Computed values

## tetragonal MgHgGePbP4 [I-4, No. 82]
GGA-PBEsol results
formation energy from the elements: 0.0 eV/atom

## hexagonal indium tin antimonide (InSnSb) [P6_3mc, No. 186]
GGA-PBEsol results
formation energy from the elements: 0.0 eV/atom

## monoclinic Y-Sc-Pt-Ag compound Y3ScPt4Ag4 [Cm, No. 8]
HSE results
formation energy from the elements: -0.9 eV/atom

## orthorhombic Cd2HgS2Se [Cmc2_1, No. 36]
SevenNet-l3i5 (machine-learned potential) results
formation energy from the elements: -0.5 eV/atom

## In3Ga2As5 [C2]
MACE-MPA-0 (machine-learned potential) results
formation energy from the elements: -0.3 eV/atom

## rhombohedral Ca-Mg compound Ca4Mg3 [R-3, No. 148]
GGA-PBEsol results
formation energy from the elements: -0.1 eV/atom

## hexagonal Rb3OI [P6_3/mmc, No. 194]
r²SCAN+D4 results
formation energy from the elements: -1.4 eV/atom

## monoclinic Zr2TiSe3Te3 [Cm, No. 8]
DFT-LDA results
remark: doubtful: it includes the strain energy of another functional's geometry
formation energy from the elements: -1.0 eV/atom

## monoclinic potassium rubidium bromide (KRb5Br6) [Cm, No. 8]
HSE results
formation energy from the elements: -1.9 eV/atom

## GaSn2Bi [I-42d]
r²SCAN+SOC results
formation energy from the elements: 0.0 eV/atom

## monoclinic scandium zinc tin silicide (Sc6Zn6Sn2Si) [C2/m, No. 12]
OFR2 results
formation energy from the elements: -0.5 eV/atom

## tetragonal ordered Hf0.5Zr0.5Si0.5Ge0.5O4 [I-4m2, No. 119]
GGA-PBEsol results
formation energy from the elements: -3.0 eV/atom

## monoclinic Hf-Ni-Zn compound Hf2Ni2Zn3 [C2/m, No. 12]
r²SCAN results
formation energy from the elements: -0.4 eV/atom

## SrSi2-type barium silicide
DFT-LDA results
remark: doubtful: it includes the strain energy of another functional's geometry
formation energy from the elements: -0.4 eV/atom
experimental value: BaSi2 (Pnma): formation enthalpy -0.529 eV/atom (298 K)

## tetragonal Sc-Au-Ag compound ScAuAg [I4mm, No. 107]
TM results
remark: doubtful: it includes the strain energy of another functional's geometry
formation energy from the elements: -0.5 eV/atom

## Ti2W2Ru6CoNi5 [I-42m]
GGA-PBEsol results
formation energy from the elements: -0.2 eV/atom

## monoclinic lanthanum palladium platinum silicide (La4PdPt3Si4) [C2, No. 5]
BEEF-vdW results
remark: doubtful: it includes the strain energy of another functional's geometry
formation energy from the elements: -1.1 eV/atom

## rhombohedral ordered Ca2AgIn0.5Ga0.5 [R-3m, No. 166]
r²SCAN+SOC results
remark: doubtful: it includes the strain energy of another functional's geometry
formation energy from the elements: -0.4 eV/atom

## LaVNiP2 [I-4m2]
vdW-DF results
remark: doubtful: it includes the strain energy of another functional's geometry
formation energy from the elements: -0.9 eV/atom

## monoclinic chromium molybdenum boride (CrMo3B4) [Cm, No. 8]
PET-OMat-S (machine-learned potential) results
formation energy from the elements: -0.5 eV/atom

## monoclinic NbMoWPt2Si6 [Cm, No. 8]
DFT-LDA results
remark: doubtful: it includes the strain energy of another functional's geometry
formation energy from the elements: -0.4 eV/atom

## Pb3CdS2Te2 [Pm]
HSE results
formation energy from the elements: -0.5 eV/atom

## monoclinic Mg-Pt-Ag-Pd compound Mg4Pt2AgPd5 [C2/m, No. 12]
MACE-MPA-0 (machine-learned potential) results
formation energy from the elements: -0.6 eV/atom

## orthorhombic scandium monogermanide [Pnma, No. 62]
WC results
remark: doubtful: it includes the strain energy of another functional's geometry
formation energy from the elements: -0.9 eV/atom